DFT results

Calculations on ordered Sn₀.₅Si₃.₅C (Imm2, orthorhombic) with PET-OMat-S (machine-learned potential) yield a lowest q = 0 optical phonon frequency ν_opt (minus sign if imaginary) of 50.60 cm^-1.
Calculations on Sc₃Ni₂Al (P4/mmm, tetragonal) with PET-OMat-S (machine-learned potential) yield a lowest q = 0 optical phonon frequency ν_opt (minus sign if imaginary) of 101.6 cm^-1.
Calculations on Cd7MgS6Se2 (P3m1) with SevenNet-0 (machine-learned potential) yield a lowest q = 0 optical phonon frequency ν_opt (minus sign if imaginary) of 18.71 cm^-1.
With SevenNet-0 (machine-learned potential), we obtain for Na2SO3 (P21/c) a lowest q = 0 optical phonon frequency ν_opt (minus sign if imaginary) of 52.49 cm^-1.
Calculations on Pd3Co4Ni (Pm) with MACE-MPA-0 (machine-learned potential) yield a lowest q = 0 optical phonon frequency ν_opt (minus sign if imaginary) of 88.23 cm^-1.
Calculations on Sc₄PdPt₂Ga (R3̄m, rhombohedral) with PBEsol yield a lowest q = 0 optical phonon frequency ν_opt (minus sign if imaginary) of 33.56 cm^-1.
Calculations on SrCoSn₂Ge (I4mm, tetragonal) with PBEsol yield a lowest q = 0 optical phonon frequency ν_opt (minus sign if imaginary) of 77.58 cm^-1.
Calculations on MnMoRh2 (P4/mmm) with SevenNet-l3i5 (machine-learned potential) (remark: not the ground state) yield a lowest q = 0 optical phonon frequency ν_opt (minus sign if imaginary) of -106.2 cm^-1.
With PBEsol, we obtain for WCo2Al (Fm-3m) a lowest q = 0 optical phonon frequency ν_opt (minus sign if imaginary) of 175.3 cm^-1.
Calculations on Ca₂Rh₂Zn (Immm, orthorhombic) with MACE-MPA-0 (machine-learned potential) yield a lowest q = 0 optical phonon frequency ν_opt (minus sign if imaginary) of 85.77 cm^-1.
Calculations on PuCo₂ (Fd3̄m, cubic) with PBEsol (remark: doubtful) yield a lowest q = 0 optical phonon frequency ν_opt (minus sign if imaginary) of 94.81 cm^-1.
Calculations on C₂H₃P (Cmc2₁, orthorhombic) (pressurized to 1.5 GPa) with r2SCAN+D3(BJ) yield a lowest q = 0 optical phonon frequency ν_opt (minus sign if imaginary) of 88.10 cm^-1.
With MACE-MPA-0 (machine-learned potential), we obtain for W6PtNi (P4/mmm) a lowest q = 0 optical phonon frequency ν_opt (minus sign if imaginary) of 65.27 cm^-1.
With SevenNet-0 (machine-learned potential), we obtain for ordered Zn₀.₅Hg₀.₅Se₀.₇₅S₀.₂₅ (Pm, monoclinic) a lowest q = 0 optical phonon frequency ν_opt (minus sign if imaginary) of 23.79 cm^-1.
With PBEsol, we obtain for MoCo₂Cu (I4/mmm, tetragonal) a lowest q = 0 optical phonon frequency ν_opt (minus sign if imaginary) of 163.4 cm^-1.
With SevenNet-l3i5 (machine-learned potential), we obtain for IrRu6 (R-3m) a lowest q = 0 optical phonon frequency ν_opt (minus sign if imaginary) of 46.07 cm^-1.
Calculations on PbFe₂Cl₆ (P3̄1m, trigonal) with MACE-MPA-0 (machine-learned potential) yield a lowest q = 0 optical phonon frequency ν_opt (minus sign if imaginary) of 47.71 cm^-1.
With SevenNet-0 (machine-learned potential), we obtain for SrIr3Al2 (P6/mmm) a lowest q = 0 optical phonon frequency ν_opt (minus sign if imaginary) of -113.9 cm^-1.
Calculations on alpha′-Ag3In (Pm-3m) with r²SCAN yield a lowest q = 0 optical phonon frequency ν_opt (minus sign if imaginary) of 89.47 cm^-1.
Calculations on MgMoMn₂B₄ (Pmmm, orthorhombic) with PBEsol yield a lowest q = 0 optical phonon frequency ν_opt (minus sign if imaginary) of 129.1 cm^-1.
Calculations on CoPtNi₂Al₄ (P4mm, tetragonal) with r²SCAN yield a lowest q = 0 optical phonon frequency ν_opt (minus sign if imaginary) of 82.09 cm^-1.
Calculations on CdSn2ZnO4 (Cmmm) with SevenNet-0 (machine-learned potential) yield a lowest q = 0 optical phonon frequency ν_opt (minus sign if imaginary) of -244.7 cm^-1.
Calculations on Sc₂Hf₃N₄ (P3̄m1, trigonal) with PET-OMat-S (machine-learned potential) yield a lowest q = 0 optical phonon frequency ν_opt (minus sign if imaginary) of 68.03 cm^-1.
Calculations on C₄H₉Cl₂F₃O₃PTeSb (P2₁/c, monoclinic) with HSE06+D3(BJ) yield a lowest q = 0 optical phonon frequency ν_opt (minus sign if imaginary) of 32.06 cm^-1.